At the DFT-r2SCAN level, Ba3CrNp2O9 [P-3m1] shows a formation energy from the elements of -3.2 eV atom⁻¹.

According to DFT-r2SCAN, Cr$_{5}$Rh$_{6}$As [Immm] has a formation energy from the elements of -0.2 eV atom⁻¹.

According to DFT-r2SCAN, Cr$_{2}$Fe$_{21}$B$_{6}$ [Fm-3m] has a formation energy from the elements of -0.1 eV atom⁻¹.

According to DFT-r2SCAN, TmMn$_{6}$Sn$_{6}$ [P6/mmm] has a formation energy from the elements of -0.2 eV atom⁻¹.

At the DFT-r2SCAN level, Fe$_{14}$CoSi [Cmmm] shows a formation energy from the elements of -0.1 eV atom⁻¹.

According to r2SCAN+rVV10, DySc$_{2}$In$_{3}$Te$_{6}$ [C2/m] has a formation energy from the elements of -1.0 eV atom⁻¹.

At the DFT-r2SCAN level, Rb2PaNp3O12 [P1] shows a formation energy from the elements of -3.1 eV atom⁻¹.

At the DFT-r2SCAN level, K$_{2}$LiMnH$_{6}$ [P-3m1] shows a formation energy from the elements of -0.3 eV atom⁻¹.

According to r2SCAN+rVV10, Ba8AgBi5 [I-4] has a formation energy from the elements of -1.1 eV atom⁻¹.

According to r2SCAN+rVV10, KSrHgBi [F-43m] has a formation energy from the elements of -0.7 eV atom⁻¹.

At the r2SCAN+rVV10 level, C$_{14}$H$_{10}$CuN$_{2}$O$_{8}$ [P-1] shows a formation energy from the elements of -0.5 eV atom⁻¹.

At the DFT-r2SCAN level, Ba$_{2}$CuZnO$_{2}$Se$_{2}$ [P3m1] shows a formation energy from the elements of -1.7 eV atom⁻¹.

According to DFT-r2SCAN, BaPd$_{2}$H$_{4}$ [I4$_{1}$/a] has a formation energy from the elements of -0.4 eV atom⁻¹.

At the DFT-r2SCAN level, BaSrPtAg [Amm2] shows a formation energy from the elements of -0.6 eV atom⁻¹.

At the DFT-r2SCAN level, Ca$_{6}$Cu$_{2}$Al [Immm] shows a formation energy from the elements of -0.1 eV atom⁻¹.

At the DFT-r2SCAN level, Tl$_{2}$PaTe$_{3}$O$_{12}$ [R-3m] shows a formation energy from the elements of -1.5 eV atom⁻¹.